First-principles data

When filled skutterudite Ru₄NdP₁₂ is calculated with r2SCAN, the closest P–P contact distance is 2.30 Å, the shortest Ru–P bond length is 2.36 Å and the shortest Nd–P bond length is 3.11 Å. We ran r2SCAN on ScHfCo (C2/m) and found that its plasma frequency ω_p is 2.14 eV, its rms electron group velocity at E_F is 2.14 ×10⁵ m/s, its bulk resistivity × electron mean free path is 24.4 ×10⁻¹⁶ Ω m², its minimum plasma frequency is 1.62 eV, its maximum Drude plasma frequency is 2.51 eV and its best-axis ρλ is 18.6 ×10⁻¹⁶ Ω m². We ran r2SCAN+rVV10 on trigonal RbInGa₂Br₈ (rubidium indium gallium bromide) (P-3, No. 147) and found that its valence-band separation E_v1 − E_v2 is 0.95 eV. When orthorhombic intermetallic In₃Ga (Imm2, No. 44) is calculated with r2SCAN, the hyperbolic bandwidth is 0.00 eV and the average interband contribution to Im(ε) in the 800–2500 nm range is 90. We ran r2SCAN on orthorhombic intermetallic RhIn₃ (Pnma, No. 62) and found that its ε_2^inter(3 eV) is 17 and its ε_2^inter(5 eV) is 8.8. When orthorhombic intermetallic In₃Ga₈Al₃ (Immm, No. 71) is calculated with r2SCAN, the partial DOS of In 5s states at E_F per eV and In atom is 0.12, the partial DOS of In 5p states at E_F per eV and In atom is 0.22, the partial DOS of Ga 4s states at E_F per eV and Ga atom is 0.091, the partial DOS of Ga 4p states at E_F per eV and Ga atom is 0.23 and the partial DOS of Al 3p states at E_F per eV and Al atom is 0.19. We ran r2SCAN+rVV10 on monoclinic TbN₃O₉ (P2₁/c, No. 14) and found that its number of electrons in occupied 5d states per Tb atom is 1.2, its Tb 5d-band center vs. VBM (occupied states) is -4.18 eV, its number of electrons in occupied 2p states per N atom is 1.8, its N 2p-band center vs. VBM (occupied states) is -7.56 eV, its number of electrons in occupied 2p states per O atom is 4.4 and its O 2p-band center vs. VBM (occupied states) is -3.00 eV. When orthorhombic intermetallic La₂Pd₃Al₂ (Cmcm, No. 63) is calculated with r2SCAN, the ρλ figure of merit along the worst transport axis is 31.5 ×10⁻¹⁶ Ω m². When tetragonal Y₂CuO₄ (yttrium copper oxide) (I4/mmm, No. 139) is calculated with r2SCAN, the shear elastic modulus is 68.9 GPa, the E is 181 GPa, the negative ratio of transverse to axial strain is 0.31, the volumetric mass density is 5.90 g/cc, the bulk modulus is 157 GPa and the universal anisotropy is 2.8. When orthorhombic CaInGaO₄ (calcium indium gallium oxide) (Cmcm, No. 63) is calculated with r2SCAN, the average volume per atom is 13.8 Å³ per atom. We ran r2SCAN on Nb3ZnN (Cmcm) and found that its volume-normalised absorption cross-section of a small spherical particle in water over 400–700 nm is 12 μm²/μm³ and its volume-normalised absorption cross-section of a small spherical particle in water over 700–1350 nm is 4.3 μm²/μm³. We ran HSE06 on monoclinic NdTlP₂S₇ (P2₁/c, No. 14) (remark: 4f levels left out) and found that its calculated min. direct gap is 3.36 eV, its calculated band gap in the presence of spin-orbit coupling is 3.32 eV and its calculated direct band gap with SOC is 3.33 eV. When Tl2PuS3 (P21/m) is calculated with r2SCAN+rVV10 shifted to the HSE06 gap, the static refractive index n(0) is 3.03, the high-frequency relative permittivity is 9.16, the index of refraction n for 589 nm light is 3.24, the static electronic birefringence is 0.276, the 589 nm birefringence is 0.752 and the photon energy at which the direct absorption coefficient reaches 1 μm⁻¹ is 1.09 eV. When triclinic intermetallic V₅Mo₂Cr₂ (P-1, No. 2) is calculated with r2SCAN, the plasma frequency ω_p is 4.28 eV, the rms electron group velocity at E_F is 3.00 ×10⁵ m/s, the bulk resistivity × electron mean free path is 8.98 ×10⁻¹⁶ Ω m², the minimum plasma frequency is 3.87 eV, the maximum Drude plasma frequency is 4.77 eV and the best-axis ρλ is 7.51 ×10⁻¹⁶ Ω m². We ran r2SCAN on monoclinic Ca₂PdGe (calcium palladium germanide) (P2₁/m, No. 11) and found that its partial DOS of Ca 3d states at E_F per eV and Ca atom is 0.14, its partial DOS of Pd 4d states at E_F per eV and Pd atom is 0.13, its partial DOS of Ge 4s states at E_F per eV and Ge atom is 0.006 and its partial DOS of Ge 4p states at E_F per eV and Ge atom is 0.40. We ran r2SCAN on ScMg2In (P4/mmm) and found that its average Bader volume per Sc atom is 14.9 Å3, its average Bader volume per Mg atom is 13.8 Å3 and its average Bader volume per In atom is 45.5 Å3.